Compound, Space group, Case, Functional, Remark, Result
Ta₂V₃Ni, R3̄m, -, HSE06, -, electronic density of states near the Fermi level (within about 0.4 eV) 0.817 states/eV per atom
Y4PtGa3, Cm, -, r2SCAN, -, electronic density of states near the Fermi level (within about 0.4 eV) 0.693 states/eV per atom
Ta4GeSi, P4/mcc, -, PET-OMat-S (machine-learned potential), -, Voigt–Reuss–Hill shear modulus 106.4 GPa; VRH Young's modulus 271.9 GPa; c11 319.7 GPa; c12 163.6 GPa; c13 131.1 GPa; c33 346.2 GPa
Ti₃V₂N₄ (110), C2/m, 11.1 Å thick layer, vdW-DF3-opt1, doubtful: it includes the strain energy of another functional's geometry, surface energy γ 3.5 J/m²